Simulation summary

When Cd₄Mg₃S₂Se₅ (R3m) (under biaxial strain of +2.4% in the (112̄0) plane) is calculated with PBEsol, the energy relative to the unstrained cell is 9.006 meV/atom and the mean in-plane stress, positive in tension is 2.951 GPa.
When La₂FeNiO₆ (R3̄) is calculated with MS-B86bl, the density of states within about 0.2 eV of the Fermi level is 0.475 states/eV per atom, the spin polarisation near the Fermi level is -99.17 % and the largest spin moment on one atom is 1.975 μB.
When W2Ru5 (R-3m) is calculated with HSE06, the density of states within about 0.2 eV of the Fermi level is 0.850 states/eV per atom.
When CaMnSb₂ (P4/nmm) is calculated with Hartree-Fock, the net magnetic moment is 0.00 μB per atom.